Computed values

Fe2Co5Ni in I4/mmm, -3% uniaxial strain along [001]
functional: EAM (force field)
average volume per atom: 11.2 Å³/atom

Hf2Cr3Si in P63/mmc, #194
functional: DFT-PBEsol
mean density of states in a window of roughly ±0.4 eV centred on EF: 0.892 states/eV per atom